Q: What does TM give for a (110)-oriented surface of PdAuIn2 [Fm-3m, #225] (slab thickness = 4.7 Å)?
A: The work function is 4.43 eV.

Task: estimate the MS0 result for Zn substituting for Ni in ScNi2Al [Fm-3m] (1 in 16).
Answer: density of states within about 0.4 eV of the Fermi level 0.582 states/eV per atom